Simulation summary

* Pt5Ni3Ge2Si6 in #6, neutral vacancy on the Si sublattice (site 6 of 6), 32-atom cell: r2SCAN meta-GGA DOS within ~0.4 eV of E_F 0.251 states/eV per atom
* TaVN2 in #143, neutral vacancy on the vanadium sublattice (site 3 of 3), 36-atom cell: DFT-LDA DOS within ~0.4 eV of E_F 0.267 states/eV per atom